Calculated properties

compound & system & theory & remark & result \\
\hline
Cu substituting for Al at the Σ3 (112)[11̄0] symmetric tilt grain boundary in RhAl with the CsCl structure & X_Al substitutional at the GB, distance to GB plane 1.3 Å, one X atom per 0.87 nm² & r2SCAN & not checked against measurements & solute segregation energy, referenced to a substitutional site in bulk RhAl (negative values favour segregation) -0.08 eV \\
hydroxylated α-Al₂O₃(0001) slab carrying 15.3 bridging OH groups per square nanometer of surface & Cl atom (in Cl3HMoO; bonded to Mo; one of 3 alike) of the adsorbed product of the step O-MoCl4* + H2O → O-MoCl3(OH)* + HCl (earlier: MoCl5 binds at O-H and loses Cl as HCl), coverage = 0.73/nm2 & HSE06 ΔSCF on r2SCAN+rVV10 geometries & its lab check passed, but had no case like this; the product may have lower forms & Cl 2p3/2 core-electron binding energy (CEBE) from the adsorbate-free substrate's vacuum level on a scale anchored to one measured line 202.80 eV \\